DFT results

a freestanding ZrO₂ membrane with (001) faces and 6 cation layers, derived from the polar oIII polymorph (Pca2_1) (polarization axis c, 1×2 in-plane supercell with 2 OH⁻ bound to the positively poled face and 2 H⁺ to the negatively poled face, 1 Ti replacing Zr per 53 Å² in the latter's outermost cation layer) was studied in PBEsol on r2SCAN+rVV10 geometries (remark: not checked against measurements), where its energy to dissolve rutile TiO₂ in the host and precipitate monoclinic ZrO₂ equals -0.330 eV per Ti.

Within one-shot HSE06 on r2SCAN+rVV10 orbitals and geometries, a free-standing (-111) film of 6 cation layers cut from monoclinic (P21/c) HfO2 (bare, doped with 1 Ti for Hf per 44 Å² cell, dopants in the outermost cation layer) (remark: not checked against measurements) is found to have an energy to dissolve rutile TiO₂ in the host and precipitate monoclinic HfO₂ of 0.099 eV per Ti.